Calculated properties

underdense amorphous InGaZnO4 of density 5.53 g/cm³, Zn atom (bonded to 4 O; 3.63 Å from the defect) at interstitial H (charge +1; as a hydroxyl; nearest metals Ga at 2.4 Å, In at 2.7 Å, Ga at 2.8 Å, Zn at 2.9 Å and In at 3.5 Å) / LAK on r²SCAN geometries (remark: such values missed their lab check; a learned potential made the glass) / quadrupole coupling C_Q of ⁶⁷Zn -20.9 MHz